DFT-PBEsol gives the (102) surface of BaCoGa6 (space group P4/mmm) (no spin) a surface energy of 0.94 J/m2. DFT-r2SCAN predicts that a (20-21)-oriented surface of HfNi₃ intermetallic (space group P6₃/mmc) (spin polarisation off) has a surface energy of 2.51 J/m2. DFT-r2SCAN predicts that a (1 1 0)-oriented surface of ReAlSi (rhenium aluminum silicide) (space group P4/nmm) has a surface energy of 2.39 J/m2. DFT-r2SCAN gives a (1 0 2)-oriented surface of MnFeCo intermetallic (space group P2₁/m) a surface energy of 2.13 J/m2. DFT-r2SCAN predicts that a (0 0 1)-oriented surface of CuBa₁₀B₅N₁₂ (space group I-42m) has a surface energy of 0.60 J/m2. DFT-r2SCAN gives the (021) surface of Na2CrO3 (space group Cc) (remark: may be polar) a surface energy of 0.71 J/m2. DFT-r2SCAN gives a (1 1 0)-oriented surface of Hf₅Ta₃N₁₂ (hafnium tantalum nitride) (space group I2₁3) a surface energy of 1.34 J/m2. DFT-r2SCAN gives a (01-12)-oriented surface of Ga₂C₃N₆ (space group R-3c) a surface energy of 0.41 J/m2. DFT-r2SCAN predicts that a (1 1 0)-oriented surface of Ti₂Ir intermetallic (space group I4/mmm) has a surface energy of 2.30 J/m2. DFT-r2SCAN gives a (0001)-oriented surface of lead metaantimonate (PbSb₂O₆) (space group P-31m) a surface energy of 0.42 J/m2. DFT-r2SCAN gives a (1 2 3)-oriented surface of SnBeZnSiN₄ (space group I-4) (remark: may be polar) a surface energy of 2.42 J/m2. DFT-r2SCAN predicts that a (1 1 1)-oriented surface of Co₂FeGa intermetallic (space group Fm-3m) has a surface energy of 2.56 J/m2. DFT-r2SCAN gives a (0 0 1)-oriented surface of ZnGa₂SnN₄ (zinc gallium tin nitride) (space group Pmn2₁) (remark: may be polar) a surface energy of 1.88 J/m2. DFT-r2SCAN gives the (001) surface of Zr5Ir3Au7 (space group I4mm) a surface energy of 1.61 J/m2. DFT-r2SCAN predicts that a (10-13)-oriented surface of MgPt₂Si (magnesium platinum silicide) (space group P6₃/mmc) has a surface energy of 1.41 J/m2. DFT-r2SCAN predicts that a (3 1 1)-oriented surface of ScAuGe (scandium gold germanide) (space group F-43m) (remark: may be polar) has a surface energy of 1.53 J/m2. DFT-r2SCAN gives the (0001) surface of HgCd3Ta4O14 (space group R-3m) a surface energy of 1.31 J/m2. DFT-r2SCAN predicts that the (01-15) surface of SrCu9Al4 (space group R3c) has a surface energy of 1.47 J/m2. r2SCAN+rVV10 predicts that a (1 0 5)-oriented surface of Ca₃CdSe₄ (calcium cadmium selenide) (space group I4/mmm) has a surface energy of 0.71 J/m2. r2SCAN+rVV10 predicts that the (60-1) surface of AgI (space group C2/c) has a surface energy of 0.22 J/m2. r2SCAN+rVV10 gives a (11-23)-oriented surface of SnGe₆ (tin germanide) (space group R-3) a surface energy of 1.16 J/m2. DFT-r2SCAN gives a (3 3 1)-oriented surface of Sn₁₂Ge₄Si (space group Fd-3m) a surface energy of 0.61 J/m2. DFT-r2SCAN gives the (0001) surface of Zr4AlC3 (space group P63/mmc) a surface energy of 1.93 J/m2. DFT-r2SCAN gives a (1 1 3)-oriented surface of Cd₂Zn₄N₃H₆F₉ (space group Cmc2₁) a surface energy of 0.44 J/m2.